Simulation summary

We ran PBE on the zinc cadmium sulfide ZnCdS2 (P-4m2) and found that its mixing enthalpy with respect to F-43m ZnS and F-43m CdS is 16.11 meV per atom.